First-principles data

Bi12SnO20 (I23), Ga on Sn's site by r²SCAN, against HSE06's band edges -> donor ionization energy 3.20 eV, acceptor energy level EA measured from the top of the valence band 0.44 eV, depth of the defect's deepest level from the nearer band edge 0.44 eV, defect-related photoluminescence (PL) peak energy 2.30 eV, classical capture barrier height in the configuration coordinate diagram 1.73 eV
calcium orthostannate (No. 55), cobalt incorporated on the tin sublattice by r²SCAN, against HSE06's band edges -> donor ionization energy 3.12 eV, acceptor energy level EA measured from the top of the valence band 2.29 eV, depth of the defect's deepest level from the nearer band edge 2.20 eV